Simulation summary

Nb4AsP3 [Pmm2] / DFT (PBEsol) / DOS within ~0.4 eV of EF: 0.263 states/eV per atom